Simulation summary

When one impact of a neutral 25 eV Ar atom on rearranged form of amorphous SiO2 with F (incident along the normal, aimed at a point 0.1 Å from the highest atom, which is F, on a line that passes 0.10 Å from F 0.8 Å above the top and 1.02 Å from Si 0.4 Å below the top, slab at 0 K) is calculated with r2SCAN molecular dynamics (remark: not checked against measurements; a longer run might end differently; the slab is thin for this impact; one trajectory, not a mean; a learned potential made the glass), the number of the slab's bonds left broken (between the atoms that remain, after relaxing) is 1 and the number of new bonds in the slab (between the atoms that remain, after relaxing) is 2.

When one impact of a neutral 25 eV Ar atom on hydroxylated monoclinic HfO2(-111), 2.3 terminal and 2.3 bridging OH groups per square nanometre, after 4.6 OH-to-fluorine exchanges per square nanometre (θi = 0°, b = 1.81 Å from O at −0.2 Å and 0.91 Å from O at −1.0 Å relative to the top, T_slab = 0 K) is calculated with r2SCAN molecular dynamics (remark: not checked against measurements; one trajectory, not a mean), the number of the slab's bonds left broken (between the atoms that remain, after relaxing) is 0.00.

We ran r2SCAN molecular dynamics on one impact of a neutral 15 eV Ar atom on Si0.5Ge0.5(100)-(2×1), with one Cl on each dimer atom (incident along the normal, on a line that passes 0.53 Å from Cl 2.0 Å above the top and 1.22 Å from Ge at the top, slab at 0 K) (remark: not checked against measurements; one trajectory, not a mean) and found that its number of the slab's bonds left broken is 0.00.

When one impact of a neutral 25 eV H atom on uncovered amorphous InGaZnO4 surface (0° incidence, aim 0.1 Å from the highest In atom, line of flight 1.69 Å from O at 0 Å and 0.10 Å from In at −1.2 Å relative to the top, T_slab = 0 K) is calculated with r2SCAN molecular dynamics (remark: not checked against measurements; the pseudopotentials make the closest collision's repulsion too high; one trajectory, not a mean; a learned potential made the glass), the number of the slab's bonds left broken is 0.00.

When one impact of a neutral 5 eV H atom on β-Si3N4(0001) (clean, reconstructed surface) (perpendicular impact, aimed 1.78 Å laterally from a N atom lying 0.8 Å beneath the top and 0.46 Å from a Si atom 1.9 Å beneath the top, 0 K slab) is calculated with RPBE molecular dynamics (remark: not checked against measurements; one trajectory, not a mean), the number of the slab's bonds left broken is 0.00.

We ran RPBE molecular dynamics on one impact of a neutral 4 eV Xe atom on pristine Pt(111) (polar angle of incidence 45°, impact parameters of 0.89 Å and 1.11 Å with respect to two first-layer Pt atoms, surface temperature 0 K) (remark: not checked against measurements; one trajectory, not a mean) and found that its number of the slab's bonds left broken is 0.00.